First-principles data

Q: What does DFT (r2SCAN) give for Zr₇O₁₃(TeO₃) (P1)?
A: The net magnetic moment μ is 0.00 Bohr magnetons per atom.